- C$_{2}$H$_{4}$ on the 2×1 reconstructed Si(100) surface terminated by one F per dimer atom, associative (non-dissociative) adsorption at 0.85 nm⁻²: RPBE-D3//r²SCAN+rVV10 (remark: not checked against measurements; at best metastable, as a reacted form is lower in r2SCAN+rVV10) adsorbate binding energy E$_{b}$ (more negative = stronger binding) -0.16 eV
- intermediate in the aqueous oxidation of the Si-Ge bond of Si(OH)-Ge at a corner of a ten-atom cage cut from silicon and capped with H, as on a (111) face, with Si elsewhere (a cluster model of SiGe) by peracetic acid, 3 further explicit waters, etchant at 1 mol/L, multistep oxidation; at this point: adduct: B3LYP-D4/C-PCM internuclear distance of the scissile Si–Ge bond to the leaving group 2.570 Å
- surface reaction CH$_{2}$CC_ads → CHCC_ads + H_ads on RuAl(110), Al/Ru termination: r²SCAN+rVV10//rev-vdW-DF2 (remark: not checked against measurements; the slab's lower magnetic state isn't used) reaction energy at infinite separation of the adsorbed species -0.34 eV
- interstitial H near the interface of Al2O3 on In0.5Ga0.5As(110), 8.0 Å into the In0.5Ga0.5As from interface 2, the lower (110) face of In0.5Ga0.5As against Al2O3, bonded to 1 As at charge +1, bonded to 1 Ga at charge -1, Fermi level at the VBM of In0.5Ga0.5As, against H2 molecules: HSE06 (remark: one site in one model; its depth differs with its charge; not checked against measurements) E$_{f}$ (q = +1) 0.65 eV, E$_{f}$ (q = -1) 1.99 eV
- intermediate in the gas-phase exchange of ligands between GaF$_{3}$ and SnCl$_{4}$ to give GaClF$_{2}$ and SnCl$_{3}$F, singlet, with both the reactant and the product bonds: ωB97X-D3(BJ) tin–fluorine distance for the bond that the reaction forms 2.21 Å, Sn-F Mayer bond order (bond formed by the reaction) 0.33
- Zr (P6$_{3}$/mmc), Au on Zr's site at the prismatic ⟨a⟩ edge dislocation, b = 1/3⟨11-20⟩, ξ ∥ [0001], gliding on (1-100), periodic images of the defect 10.2 Å apart along the line: PBEsol nearest-neighbor distance of Au at the dislocation core 2.79 Å, Löwdin Q(Au), core site 0.57 e, lowest-energy site to core center distance 1.6 Å, excess Voronoi volume of its most stable site in the clean dislocation core -4.2 %
- the reaction C2H4* → CH2CH* + H* on Al-terminated Ni2Al3(10-11): r²SCAN+rVV10//rev-vdW-DF2 (remark: not checked against measurements) reaction energy at infinite separation of the adsorbed species 0.29 eV
- GaAl3P4 (P-43m), Ta on Ga's site, an ordered alloy: r²SCAN with HSE06 band edges (remark: spin-orbit coupling matters here, and is left out; less sure for a partly filled d or f shell) (+2/+1) thermodynamic transition level above the valence band edge 0.69 eV, (+2/+1) thermodynamic transition level below the conduction band edge 1.61 eV, (+1/0) thermodynamic transition level above the valence band edge 1.27 eV, (+1/0) thermodynamic transition level below the conduction band edge 1.03 eV
- wurtzite-type AlN(0001) capacitor with Ti-terminated TiN(111) electrodes at zero bias, 8 cation planes thick, rock-salt TiN strained to fit the film, abrupt single-domain model, with 1/3 N removed for each outermost cation at its top interface, polarized away from the top interface: spin-polarized r²SCAN+rVV10 on geometries relaxed without spin (remark: not checked against measurements; includes any change in the interface's reconstruction) energy change from the stoichiometric interface (relative to N2 at 0 K, uncorrected) 4.13 eV per N removed
- OsAl (Pm-3m), Br trapped at a vacancy of Al, Br coordinated by 8 Os and 6 Al: r2SCAN shortest Br-Os interatomic distance 2.60 Å, shortest Br-Al interatomic distance 3.07 Å, Br offset from the closest perfect-lattice Al position (a vacancy) 0.00 Å
- TaIr (Pmma): RPBE + Boltzmann transport (remark: the same calculation in r2SCAN missed its lab check; the phonons aren't converged; the lattice has imaginary phonons at 295 K in one or more functionals) electron-phonon resistivity at 373 K along [100] 77.4 μΩ cm, electrical resistivity due to phonon scattering at 373 K, current along b 43.3 μΩ cm, ρ$_{c}$(373 K), phonon-limited 43.7 μΩ cm, ρ$_{ph}$,avg at 373 K (average over directions) 50.9 μΩ cm
- InF3(01-12), reaction In* + 3 F* + 2 iPrOH(g) → In vacancy + InF(OiPr)2(g) + 2 HF(g) at a top In atom (originally bonded to 6 F), 1.17 nm² cell: rev-vdW-DF2//r²SCAN+rVV10 (remark: r2SCAN+rVV10 missed its lab check on which materials etch) overall reaction energy, normalized per atom removed 4.66 eV
- Mo(CO)6* dissociation to Mo(CO)5* + CO* on β-Mo2N(001) (Mo/N termination): optB88-vdW//rev-vdW-DF2 (remark: the same calculation in rev-vdW-DF2 missed its lab check; only an estimate, as no saddle converged) forward barrier E$_{a}$,fwd, referenced to the adsorbed reactant 0.36 eV, TS energy vs. gas-phase reactant -3.09 eV
- hydroxyl-terminated beta-Ga$_{2}$O$_{3}$ (010) surface carrying 5.8 OH/nm² at terminal sites and 5.8 OH/nm² at bridging sites, N atom (in C8H26HfN4; bonded to H, 2 C and Hf; donating an H bond to O; one of 2 alike) of reacted Hf(NMe2)4 (turned into C8H26HfN4 (with H2 from the slab, on O)), θ = 0.73 nm⁻²: PBEsol ΔSCF on r²SCAN+rVV10 geometries (remark: not checked against measurements; other products may be lower) N 1s core-level shift with respect to N bound to 2 C and Hf in gas-phase Hf(NMe2)4 1.54 eV
- bond scission of adsorbed CH$_{2}$NH$_{2}$ that gives CHNH$_{2}$* and H* on platinum (111): rev-vdW-DF2 (remark: not checked against measurements) reaction energy at infinite separation of the adsorbed species 0.02 eV
- tetragonal polymorph of Hf$_{0.5}$Zr$_{0.5}$O$_{2}$ (P42/nmc) with 3.12% of its cation sites taken by Mg and 6.25% by Ta, fully relaxed Zr$_{15}$Hf$_{14}$Ta$_{2}$MgO$_{64}$ supercell, one special quasi-random structure: r2SCAN (remark: not checked against measurements) average ion-clamped dielectric constant ε$_{∞}$ 4.89